DFT results

formula, case, theory, remark, initial-state O 1s binding-energy shift (relative to its element's mean in the defect-free film) [eV], initial-state O 1s binding-energy shift (relative to the same atom without the defect) [eV]
amorphous phase of InGaZnO4 (3 K/ps quench), "O atom (bonded to 1 Ga and 2 Zn; 2.74 Å from the defect) at an O vacancy holding one H (charge +1; as H on metal; the missing O was bonded to 2 Ga and 1 Zn; nearest metals Ga at 1.8 Å, Ga at 2.0 Å, Zn at 2.7 Å, Zn at 2.9 Å and Zn at 3.2 Å)", r2SCAN meta-GGA, "not checked against measurements; a learned potential made the glass; without the cell's charged background, about 0.2 eV higher per unit of positive charge; with the core hole its sign may differ", -0.07, 0.20